First-principles data

With BEEF-vdW, we obtain for a neutral N-on-Cr antisite in Cr2RhN (space group P-6m2) (36-atom cell, from the pure elements) (remark: doubtful: it includes the strain energy of another functional's geometry) a formation energy of 3.6 eV.
With PBEsol, we obtain for Cs3KHf4Te8 (space group R3m) a formation energy of -0.9 eV/atom.
Calculations on a thin film exposing the (101) face of TiAg (≈14 Å thick, Ag → Cu substitution at the outermost Ag sites) with HSEsol yield a calculated band gap of 0.0 eV.
Calculations on a P-on-As substitution (PAs) (next to 6 Rh and 3 Sc) in trigonal ScRhAs (space group P31m, no. 157) (substituted fraction x = 1/9) with HSE06 yield a substitution energy of -0.5 eV.
With PBEsol, we obtain for orthorhombic Fr4CuBr3 (space group Cmmm, no. 65) a formation energy of -1.2 eV/atom.
With PBEsol, we obtain for tetragonal YRh2Zn4 (space group P4_2/mnm, no. 136) a lowest optical phonon at the zone centre (negative if imaginary) of 42.44 cm⁻¹.
With HSEsol, we obtain for a monoclinic Rb2VF2Cl4(110) slab (space group C2/m, no. 12) (11.2 Å slab) an electron affinity of 4.5 eV.
With HSE06, we obtain for a tetragonal lithium hexafluorostannate(001) slab (space group P4_2/mnm, no. 136) (18.4 Å slab) a mean distance to the nearest neighbour of 1.964 Å, a distance between the film's outermost nuclei of 16.69 Å and a shortest distance between two atoms of 1.864 Å.
Calculations on a TlSe-type InGaSe2(100) slab (space group I4/mcm, no. 140) (12.2 Å slab) with HISS (remark: doubtful: it includes the strain energy of another functional's geometry) yield a surface energy of 0.1 J/m2.
With LDA, we obtain for an In-on-Tl substitution (InTl) in monoclinic TlHCl2 (space group P2_1/m, no. 11) (substituted fraction x = 1/8) (remark: doubtful: it includes the strain energy of another functional's geometry) a substitution energy of 0.4 eV.
Calculations on a D022 VPt3(100) slab (7.7 Å slab) with vdW-DF-cx (remark: doubtful: it includes the strain energy of another functional's geometry) yield a surface energy of 2.9 J/m2.
With SCAN+rVV10, we obtain for a Ta-on-Al substitution (TaAl) in hexagonal Ti2AlN (space group P6_3/mmc, no. 194) (substituted fraction x = 1/8) a density of states within about 0.4 eV of the Fermi level of 0.484 states/eV per atom.
With PBEsol, we obtain for a neutral Cu vacancy (site 1 of 2) in Cu3VS4 (space group I-42m) (32-atom cell, from the pure elements) a formation energy of 1.0 eV.
Calculations on a neutral Ge-site vacancy (VGe) (9-fold site) in orthorhombic Y5Ge3 (space group Fmmm, no. 69) (in the yttrium-rich limit, using a cell of 32 atoms) with HSE06 (remark: doubtful: it includes the strain energy of another functional's geometry) yield a formation energy of 0.9 eV.
With r2SCAN, we obtain for Nb substituting for Zr in HfZrZn2 (space group P4/mmm) (1 in 8) a substitution energy of 0.9 eV.
Calculations on the (10-11) surface of Co5Te6 (space group R-3) (10.8 Å film) with HSE06 yield a density of states within about 0.2 eV of the Fermi level of 0.365 states/eV per atom.